First-principles data

Task: estimate the LAK + Landauer transport result for the asymmetric 27.8° grain boundary (2 -8 7)/(-10 4 1) (Σ13) in L12 Ni3Si (remark: the same calculation in r2SCAN missed its lab check on pure metals' clean boundaries; may depend on the cell's size).
Answer: area-normalized resistance 6.48 fΩ m², mean electron reflectivity seen from the (2 -8 7) grain 69.5 %, mean electron reflectivity seen from the (-10 4 1) grain 68.4 % and Landauer–Büttiker conductance per unit area 0.1064 ×10¹⁵ S/m²

Task: estimate the PBEsol (partly with r2SCAN force constants) + T-matrix and Boltzmann transport result for In on Al's site in zinc-blende AlP (space group F-43m) (neutral, 1e20 defects/cm³) (remark: the same calculation in r2SCAN missed its lab check).
Answer: mean phonon-defect scattering rate τ⁻¹ at 1 THz from the force-constant perturbation V_K alone 0.0061 ns⁻¹, mean phonon-defect scattering rate τ⁻¹ at 1.5 THz from the force-constant perturbation V_K alone 0.046 ns⁻¹, mean phonon-defect scattering rate τ⁻¹ at 2 THz from the force-constant perturbation V_K alone 0.26 ns⁻¹, mean phonon-defect scattering rate τ⁻¹ at 3 THz from the force-constant perturbation V_K alone 9.9 ns⁻¹, mean phonon-defect scattering rate τ⁻¹ at 4 THz from the force-constant perturbation V_K alone 29 ns⁻¹ and mean phonon-defect scattering rate τ⁻¹ at 6 THz from the force-constant perturbation V_K alone 13 ns⁻¹

Task: estimate the rev-vdW-DF2 result for Rh(211)-adsorbed Rh(CF3C(O)CC(CF3)O)(CO)2.
Answer: net charge of the adsorbed species by Bader analysis -0.86 e, ΔΦ (after minus before adsorption) at one adsorbate per 1.78 nm² 0.64 eV and largest harmonic frequency of the adsorbed species 1833 cm^-1

Task: estimate the HSE06 on r2SCAN+rVV10 geometries result for 6.25 cat.% Sr-doped monoclinic (P21/c) ZrO2 with charge-compensating vacancies on 3.12% of the oxygen sites and the dopants filling consecutive cation planes perpendicular to the c axis of the polar phase (variable-cell relaxation to zero stress, Zr30Sr2O62 supercell) (remark: not checked against measurements).
Answer: theoretical bandgap energy (counting any defect levels) 5.25 eV

Q: What does ωB97M-V/SMD//B3LYP-D4 give for the aqueous cleavage of the In-O bond of In(OH)2(H2O)-OGa(OH)2(H2O) (a cluster model of an oxide of In, Ga, Zn or Sn, such as IGZO or ITO) by H3PO4 (3 further explicit waters, etchant at 1 mol/L, a path on which the metal first binds the new group) (remark: this method missed its lab check; includes the metal's uptake of water; the metal may hold too few waters; forms with a further bridge, which can be much lower, were left out)?
A: The free energy of the product complex with respect to the isolated reactants at 25 °C is -53.7 kJ mol⁻¹.

Task: estimate the RPBE//r2SCAN+rVV10 result for the removal of one surface atom as SiF2(g) on Si(111), each top Si atom capped by one H, after adsorption of 3.5 HF nm⁻² (1.15 nm² slab cell) (remark: not checked against measurements; a rebuilt layer, which a real surface needn't reach; an upper bound).
Answer: ΔE_rem (minimum over sites found, any ligands supplied by the surface) 1.63 eV

Q: What does r2SCAN give for the inclusion of four cubically stacked layers on (0001) in Ge (space group P63/mmc) (both faces together) (remark: not checked against measurements)?
A: The planar fault energy is -165 mJ/m² and the unrelaxed fault energy is -159 mJ/m².

Q: What does PBE0-D3(BJ) give for gaseous PCl?
A: The central-atom-to-ligand P-Cl distance is 2.015 Å, the IAO net atomic charge on the central phosphorus atom is 0.17 e and the Bader charge of the central P atom is 0.58 e.